Calculated properties

## La2ScGaO6 (space group Fm-3m), at 20 GPa
vdW-DF-C09 results
calculated band gap: 3.06 eV

## Sc2InGaO6 (space group P-6m2, hexagonal)
DFT-r2SCAN results
remark: doubtful
direction-averaged hole mass mh (harmonic mean): 1.219 m_0

## PdPtGe2 (space group Pmn21, orthorhombic)
DFT-PBE results
density of electronic states g(E) within roughly 0.2 eV on either side of the Fermi level: 0.313 states/eV per atom

## cubic SrTiO3, [111] axis strained by +1.6%, remaining dimensions unchanged
PBE+U results
calculated band gap: 2.02 eV
experiment: unstrained SrTiO3 (Pm-3m): band gap = 3.2 eV (298 K)